Calculated properties

Formula & Case & Functional & Remark & Result \\
\hline
reduced-density amorphous InGaZnO4 (ρ = 5.24 g cm⁻³) & Ga atom (neighbours O at 1.80, 1.84, 1.85 and 1.91 Å; nearest metal In at 3.11 Å; 3.76 Å from the defect) at interstitial H (charge +1; as a hydroxyl; nearest metals Ga at 2.4 Å, Ga at 2.6 Å, In at 2.8 Å, In at 3.1 Å and Zn at 3.3 Å) & LAK on r²SCAN geometries & such values missed their lab check; a learned potential made the glass; includes a lasting rearrangement of the glass & quadrupole coupling C_Q of ⁷¹Ga -14.6 MHz; field-gradient asymmetry η 0.78 \\
alpha-GaN & boron substitutional on gallium paired with a magnesium substitutional on gallium, charge 0, C1 symmetry, local vibrational mode: the 3rd highest of 9, mostly of atoms other than the defect's B & DFT (r2SCAN) & - & share of the mode's kinetic energy (on an N 1.55 Å from the defect's B) 0.35; share of the mode's kinetic energy (on an N 1.53 Å from the defect's B) 0.27; share of the mode's kinetic energy (on an N 1.49 Å from the defect's B) 0.22; share of the mode's kinetic energy (on the defect's B) 0.08 \\
missing O atom near the interface of noncrystalline Al2O3 with the β-Ga2O3(-201) surface & β-Ga2O3 side of interface 1, 3.3 Å deep, site bound to 3 Ga atoms & hybrid DFT (HSE06) & one site in one model; a metastable level; this method missed its lab check; includes rebonding & vertical level above valence band of β-Ga2O3 (charge +1 to 0) 4.13 eV; relaxation energy after the vertical transition (charge +1 to 0) 1.26 eV; vertical level above valence band of β-Ga2O3 (charge 0 to +1) 0.91 eV; relaxation energy after the vertical transition (charge 0 to +1) 1.95 eV; mass-weighted displacement ΔQ between the charge states (+1/0) 6.7 amu^½ Å \\
an antiparallel bilayer of CdI2-type ZnCl2 on GaS in AbbA CbA stacking & sites lettered from the bottom, anions in capitals, strained to a common lattice & HSE06-D3(BJ) on r²SCAN+rVV10 geometries & not checked against measurements & electrostatic potential step (vacuum above minus below) 78.0 mV \\
α-cristobalite SiO2(101) with 4.9 single silanols per nm² & O atom (in C4H13N2O3Si; bonded to H and O; accepting an H bond from O, donating an H bond to O) of the adsorbed product of the step O-SiH(NMe2)2* + O3 → O-Si(NMe2)2(OOOH)* (earlier: SiH(NMe2)3 binds at O-H and loses NMe2 as HNMe2), coverage 0.61 per nm² & HSE06 ΔSCF on r²SCAN+rVV10 geometries & its lab check passed, but had no case like this; the product may have lower forms; less sure, as electrons probably drifted into a level that the hole pulls down & core-level O 1s binding energy (from the vacuum level of the adsorbate-free surface, calibrated to one measured line) 539.99 eV; core-level O 1s binding-energy shift (relative to the substrate's own line) 2.04 eV \\
wurtzite ZnO & copper substitutional on zinc paired with a lithium interstitial, charge +1, spin 1/2, about C1 symmetry, nucleus: Cu with 4 O at 1.87 to 2.29 Å and 1 Li at 2.41 Å, part of the defect and with the most spin & DD-PBE0 on HSE06 geometries & transition-metal guests' couplings missed their lab check; the orbital term is left out, and may be large & axial ⁶³Cu hyperfine coupling b (A∥ = a + 2b) -266 MHz \\
bare monoclinic ZrO2(-111) & surface O atom (bonded to 2 Zr, and to Si of the adsorbate; 0.1 Å above the adsorbate-free surface's top heavy atom) beside intact adsorbed SiH(NMe2)3, coverage 0.75 per nm² & r²SCAN ΔSCF on r²SCAN+rVV10 geometries & its lab check passed, but had no case like this & core-level O 1s binding energy (from the vacuum level of the adsorbate-free surface, calibrated to one measured line) 535.28 eV; core-level O 1s binding-energy shift (relative to the substrate's own line) 0.13 eV; initial-state part of the O 1s shift (relative to the substrate's own line) -0.38 eV; final-state (screening) part of the O 1s shift (relative to the substrate's own line) 0.51 eV \\
pre-reactive complex for gas-phase ligand exchange between WOF4 and SiH2Cl2 to form WH(O)F3 and SiHCl2F & singlet spin state & ωB97X-D3(BJ) & - & entropy at 298 K and 1 bar relative to the separated reactants -147.8 J/(mol K); W-Cl distance (additional bond between the two reactants) 2.89 Å; W-Cl Mayer bond order (additional bond between the two reactants) 0.22; total Hirshfeld charge on the first reactant's atoms -0.12 e \\